First-principles data

CO adsorbed on Mo(110), with half a layer of O in threefold hollows (2×1), coverage 0.89 per nm², intact by vdW-DF2 → d_min(C_ads-Mo_surf) 2.10 Å
tBuCOOH adsorbed on bare β-Mo2N(001), coverage 0.69 per nm², intact by r²SCAN+rVV10 (remark: the surface is metastable, as it has a lower form) → d_min(C_ads-Mo_surf) 2.25 Å, d_min(O_ads-Mo_surf) 2.03 Å, largest-magnitude change in C-O bond length on adsorption (signed) 0.207 Å, largest change in carbon-carbon bond length on adsorption 0.029 Å, largest-magnitude change in C-H bond length on adsorption (signed) 0.011 Å